Calculated properties

monoclinic ZrO2, complex of interstitial H and a substitutional Cl impurity at the O site, charge -1, spin 1/2, on the O site with 3 Zr at a mean 2.09 Å, about C1 symmetry, nucleus: O with 4 Zr at 2.14 to 2.23 Å, 2.17 Å from the atom with the most spin | r²SCAN on HSE06 geometries | quadrupole coupling eQVzz/h of ¹⁷O -0.86 MHz | net spin on the atom (in its Voronoi cell) 0.032 electrons
α-Al2O3, complex of a substitutional Zr impurity at the Al site and a substitutional Zr impurity at the Al site, charge +1, spin 1/2, about D3 symmetry, nucleus: O with 4 Al at 1.81 to 1.98 Å, 4.49 Å from the atom with the most spin, mean of 6 alike | r²SCAN on HSE06 geometries | quadrupole coupling eQVzz/h of ¹⁷O 2.45 MHz | net spin on the atom (in its Voronoi cell) 0.001 electrons
β-Ga2O3 (C2/m), Ag on Ga's site, charge +1, spin 1/2, on the Ga site with 6 O at a mean 2.00 Å, about C1 symmetry, nucleus: O with 2 Ga at 1.87 to 2.00 Å and 1 Ag at 2.00 Å, 3.23 Å from the atom with the most spin | DD-PBE0 on HSE06 geometries (remark: the sign means little, as η is near 1) | quadrupole coupling eQVzz/h of ¹⁷O 8.39 MHz
zircon-type ZrSiO4, oxygen divacancy, charge +1, spin 1/2, about C2v symmetry, nucleus: O with 1 Si at 1.65 Å and 2 Zr at 2.12 to 2.25 Å, 3.85 Å from the atom with the most spin, mean of 2 alike | r²SCAN on HSE06 geometries (remark: the sign means little, as η is near 1) | quadrupole coupling eQVzz/h of ¹⁷O 3.05 MHz
monoclinic HfO2, complex of interstitial Li and a substitutional Lu impurity at the Hf site, charge +1, spin 1/2, about C1 symmetry, nucleus: O with 3 Hf at 2.06 to 2.14 Å, 2.65 Å from the atom with the most spin | r²SCAN on HSE06 geometries | quadrupole coupling eQVzz/h of ¹⁷O 1.07 MHz | net spin on the atom (in its Voronoi cell) 0.085 electrons
HfZrO4 (Pc), Si on Hf's site next to Sr on Hf's site, polar orthorhombic phase, Hf and Zr in alternate (001) planes, charge -1, spin 1/2, about C1 symmetry, nucleus: O with 2 Hf at 2.07 to 2.12 Å and 1 Zr at 2.15 Å, 2.56 Å from the atom with the most spin | r²SCAN on HSE06 geometries (remark: this charge is never the stable one) | quadrupole coupling eQVzz/h of ¹⁷O 1.38 MHz | net spin on the atom (in its Voronoi cell) 0.056 electrons
MgO (Fm-3m), Ti on Mg's site next to interstitial H, charge -1, spin 1, about C3v symmetry, nucleus: O with 6 Mg at 2.00 to 2.23 Å and 1 H at 2.05 Å, 3.74 Å from the atom with the most spin | r²SCAN on HSE06 geometries | quadrupole coupling eQVzz/h of ¹⁷O 1.47 MHz | net spin on the atom (in its Voronoi cell) -0.007 electrons
HfSiO4 (I4_1/amd, no. 141), complex of a Si-on-Hf antisite and a substitutional B impurity at the Si site, charge 0, spin 1/2, about C1 symmetry, nucleus: O with 1 Si at 1.68 Å and 1 Hf at 2.49 Å, with the most spin | hybrid DFT (HSE06) (remark: a lower, rearranged state exists; the sign means little, as η is near 1) | quadrupole coupling eQVzz/h of ¹⁷O 11.3 MHz | field-gradient asymmetry η 0.91
low quartz (SiO2), complex of a substitutional Sn impurity at the Si site and a substitutional S impurity at the O site, charge +3, spin 1/2, about C1 symmetry, nucleus: O with 2 Si at 1.59 to 1.63 Å, 3.91 Å from the atom with the most spin | r²SCAN on HSE06 geometries | quadrupole coupling eQVzz/h of ¹⁷O -5.19 MHz | net spin on the atom (in its Voronoi cell) 0.004 electrons
BN (F-43m), C on B's site next to O on N's site, charge -1, spin 1/2, about Cs symmetry, nucleus: O with 3 B at 1.46 to 1.52 Å, part of the defect, 2.1 Å from the atom with the most spin | r²SCAN on HSE06 geometries | quadrupole coupling eQVzz/h of ¹⁷O 9.93 MHz | net spin on the atom (in its Voronoi cell) 0.058 electrons
rutile GeO2 (P42/mnm), Al on Ge's site next to Al on Ge's site, charge -1, spin 1/2, about Cs symmetry, nucleus: O with 2 Ge at 1.85 to 1.87 Å and 1 Al at 1.91 Å, 2.67 Å from the atom with the most spin, mean of 2 alike | r²SCAN on HSE06 geometries | quadrupole coupling eQVzz/h of ¹⁷O 6.40 MHz | net spin on the atom (in its Voronoi cell) 0.036 electrons